r²SCAN+D3(BJ) run on C2H6Ca [P21/c] (remark: doubtful) finished: hole effective mass (harmonic mean over directions) = 1.640 m_0
LDA run on IrBiF6 [R-3] finished: hole effective mass (harmonic mean over directions) = 2.585 m_0
r²SCAN+rVV10 run on C16H8F6O6S2 [P-1], at 0.5 GPa (remark: doubtful) finished: hole effective mass (harmonic mean over directions) = 3.119 m_0
PBEsol run on SiGe [Cm] (remark: doubtful: the gap is so narrow that the bands may be inverted) finished: hole effective mass (harmonic mean over directions) = 0.231 m_0
PBEsol run on Al5As4Sb [I-4], +1.5% uniaxial strain along [001] finished: hole effective mass (harmonic mean over directions) = 0.225 m_0, strain energy Es = 1.129 meV per atom, uniaxial stress (+ tensile, − compressive) = 1.040 GPa
r2SCAN run on Zn5PbTe6 [P3m1] finished: hole effective mass (harmonic mean over directions) = 0.352 m_0
r²SCAN+D3(BJ) run on C3Se8 [P-1] finished: hole effective mass (harmonic mean over directions) = 1.050 m_0
LDA run on C6H8N8O8 [C2/m], under 4.5 GPa finished: hole effective mass (harmonic mean over directions) = 1.050 m_0
LDA run on γ-magnesium hydride [Pbcn] finished: hole effective mass (harmonic mean over directions) = 1.065 m_0
TASK run on KSiO2H [Cmcm] (remark: doubtful) finished: hole effective mass (harmonic mean over directions) = 5.694 m_0
r²SCAN+rVV10 run on CoCdSe2 [P-4m2] (remark: not the ground state) finished: hole effective mass (harmonic mean over directions) = 0.377 m_0, G_VRH = 13.11 GPa, isotropic Young's modulus in the Voigt–Reuss–Hill (VRH) scheme = 33.89 GPa, C11 = 64.06 GPa, C12 = 32.59 GPa, C13 = 22.97 GPa
LDA run on C16H12Te2 [P21] (remark: doubtful) finished: hole effective mass (harmonic mean over directions) = 2.844 m_0
LDA run on AgCN [R3m], +0.5% biaxial strain in the (11-20) plane (remark: doubtful: it relaxed to a cell whose proportions differ from the given one's by over 8%) finished: hole effective mass (harmonic mean over directions) = 1.175 m_0, strain energy Es = 0.630 meV per atom, mean in-plane stress (negative in compression) = 1.359 GPa
PBEsol run on calcium ferrite-type CaAl2O4 [Pnma], under 8 GPa finished: hole effective mass (harmonic mean over directions) = 1.283 m_0
LDA run on SnCa4GeTe6 [C2/m] finished: hole effective mass (harmonic mean over directions) = 0.298 m_0
PBEsol run on HfBaAs2O8 [P-3m1], using the BaHfP2O8 cell parameters (remark: doubtful: two programs disagree under PBEsol) finished: hole effective mass (harmonic mean over directions) = 2.820 m_0
WC run on ordered ZnS0.25Te0.75 [P3m1] finished: hole effective mass (harmonic mean over directions) = 0.213 m_0
r²SCAN+D3(BJ) run on ordered WS1.5Se0.5 [Cm], -1.2% (100) biaxial strain finished: hole effective mass (harmonic mean over directions) = 0.749 m_0, strain energy Es = 5.109 meV per atom, mean in-plane stress (negative in compression) = -3.638 GPa
r2SCAN run on hexalithium uranate [R-3m], +1% (0001) biaxial strain (remark: doubtful) finished: hole effective mass (harmonic mean over directions) = 2.523 m_0
r²SCAN+D3(BJ) run on HfAl2MgO6 [P-3m1] finished: hole effective mass (harmonic mean over directions) = 1.630 m_0, median ħω of optical transitions = 11.15 eV
PBEsol+D3(BJ) run on PS3F [Pc] finished: hole effective mass (harmonic mean over directions) = 1.442 m_0
SCAN run on potassium trichlorocuprate(I) [I4/mmm] finished: hole effective mass (harmonic mean over directions) = 2.942 m_0
mTASK run on BeCdHgS3 [P3m1] finished: hole effective mass (harmonic mean over directions) = 0.558 m_0
PBEsol run on Cd3MgSe3Te [Amm2] finished: hole effective mass (harmonic mean over directions) = 0.202 m_0, G_VRH = 14.56 GPa, isotropic Young's modulus in the Voigt–Reuss–Hill (VRH) scheme = 39.61 GPa, ν (Hill average) = 0.360, polycrystalline P-wave velocity = 3.594 km s⁻¹